{"compound": "C3H9ISn", "space_group": "P21/m", "system": "at 1.5 GPa", "method": "HSE06+D3(BJ)", "lowest ω_opt(Γ) (< 0 if imaginary) [cm⁻¹]": -114.2}
{"compound": "Cu2AlF5", "space_group": "Immm", "method": "PET-MAD-S 1.6 (machine-learned potential)", "lowest ω_opt(Γ) (< 0 if imaginary) [cm⁻¹]": 40.38}
{"compound": "UH2O4", "space_group": "Cmce", "system": "+1% biaxial strain in the (100) plane", "observed": "unstrained UH2O4 (β, Pbca): refractive index = 1.78 (at 589 nm, greatest principal value)", "method": "PBEsol", "lowest ω_opt(Γ) (< 0 if imaginary) [cm⁻¹]": 54.36, "mean electronic dielectric constant ε∞": 4.305, "long-wavelength index of refraction (isotropic average)": 2.075}
{"compound": "PbZnTe2", "space_group": "R3m", "method": "rVV10", "lowest ω_opt(Γ) (< 0 if imaginary) [cm⁻¹]": 21.47}
{"compound": "Rb2Au2HfTe4", "space_group": "C2/m", "method": "PET-OMat-S (machine-learned potential)", "lowest ω_opt(Γ) (< 0 if imaginary) [cm⁻¹]": -30.81}
{"compound": "HfNi2Zn", "space_group": "P4/mmm", "method": "HSE06", "lowest ω_opt(Γ) (< 0 if imaginary) [cm⁻¹]": 104.4}
{"compound": "C5H10CdN4O4S2", "space_group": "P212121", "method": "r²SCAN+D3(BJ)", "lowest ω_opt(Γ) (< 0 if imaginary) [cm⁻¹]": 36.49}
{"compound": "C10H20MgO12", "space_group": "P-1", "method": "r²SCAN+D3(BJ)", "lowest ω_opt(Γ) (< 0 if imaginary) [cm⁻¹]": 55.64}
{"compound": "Nb2PtAl3", "space_group": "R-3m", "method": "MACE-MPA-0 (machine-learned potential)", "lowest ω_opt(Γ) (< 0 if imaginary) [cm⁻¹]": 49.83}
{"compound": "ordered Ga0.2Al0.8P0.8As0.2", "space_group": "I-4", "method": "PBEsol", "lowest ω_opt(Γ) (< 0 if imaginary) [cm⁻¹]": 120.6, "mean electronic dielectric constant ε∞": 9.019, "long-wavelength index of refraction (isotropic average)": 3.003}
{"compound": "Ni2CuAl", "space_group": "P4/mmm", "method": "EAM (force field)", "remark": "doubtful: it relaxed to a cell whose proportions differ from the given one's by over 8%", "lowest ω_opt(Γ) (< 0 if imaginary) [cm⁻¹]": 155.3}
{"compound": "Sc3Zr2Co2", "space_group": "C2/m", "method": "MACE-MPA-0 (machine-learned potential)", "lowest ω_opt(Γ) (< 0 if imaginary) [cm⁻¹]": 83.39}
{"compound": "NiAu5Ag2", "space_group": "I4/mmm", "method": "SevenNet-0 (machine-learned potential)", "lowest ω_opt(Γ) (< 0 if imaginary) [cm⁻¹]": 34.05}
{"compound": "GaNbO4", "space_group": "P2/c", "method": "PBEsol", "lowest ω_opt(Γ) (< 0 if imaginary) [cm⁻¹]": 135.7, "mean electronic dielectric constant ε∞": 5.494, "long-wavelength index of refraction (isotropic average)": 2.344}
{"compound": "Rb2BaZn2S4", "space_group": "C2/m", "method": "SevenNet-0 (machine-learned potential)", "lowest ω_opt(Γ) (< 0 if imaginary) [cm⁻¹]": 38.90}
{"compound": "BaPbIrGe2", "space_group": "I4mm", "method": "HSE06", "lowest ω_opt(Γ) (< 0 if imaginary) [cm⁻¹]": 62.94}